Computed values

Compound	Space group	Functional	r.m.s. amplitude of vibration of aluminum parallel to the a axis at 298 K [Å]	√⟨u_b²⟩ of Al at 298 K [Å]	rms displacement of Al along c at 298 K [Å]	r.m.s. amplitude of vibration of nitrogen parallel to the a axis at 298 K [Å]	√⟨u_b²⟩ of N at 298 K [Å]	rms displacement of N along c at 298 K [Å]
AlCaLiN$_{2}$	P2$_{1}$/c	r²SCAN	0.059	0.061	0.062	0.068	0.069	0.067